hexagonal CaAuSb (P63mc) by PET-OMat-S (machine-learned potential) => lowest zone-center optical phonon frequency (negative if imaginary) 40.25 cm^-1
Pb2Sn2CdS5 (R3m) by MACE-MPA-0 (machine-learned potential) => lowest zone-center optical phonon frequency (negative if imaginary) 30.36 cm^-1
Au2MnF6 (C2/m) by PET-OMat-S (machine-learned potential) => lowest zone-center optical phonon frequency (negative if imaginary) -31.39 cm^-1
Ba9Ge4O (I4/m) by SevenNet-0 (machine-learned potential) => lowest zone-center optical phonon frequency (negative if imaginary) 14.49 cm^-1
ZrSiTe, free-standing 2D crystal by DFT (r2SCAN) => lowest zone-center optical phonon frequency (negative if imaginary) 65.18 cm^-1
tetragonal HfZrZn12In2 (I4/mmm) by MACE-MPA-0 (machine-learned potential) => lowest zone-center optical phonon frequency (negative if imaginary) 10.90 cm^-1
tetragonal Na2AlBSe4 (I-4) by SevenNet-l3i5 (machine-learned potential) => lowest zone-center optical phonon frequency (negative if imaginary) 54.13 cm^-1
trigonal Y3Zn2Ga (P-3m1) by DFT-PBEsol => lowest zone-center optical phonon frequency (negative if imaginary) 86.45 cm^-1
tetragonal La2Rh4FeP3 (P-4m2) by PET-OMat-S (machine-learned potential) => lowest zone-center optical phonon frequency (negative if imaginary) 87.83 cm^-1
tetragonal CaPt2ZnGe (P4/nmm) by hybrid DFT (HSE06) => lowest zone-center optical phonon frequency (negative if imaginary) 50.48 cm^-1
tetragonal Ti2MoPd (P4/mmm) by optB88-vdW => lowest zone-center optical phonon frequency (negative if imaginary) 106.3 cm^-1
tetragonal In2GaN3 (P-4m2) by PET-OMAD-S+D3(BJ) (machine-learned potential) => lowest zone-center optical phonon frequency (negative if imaginary) 68.07 cm^-1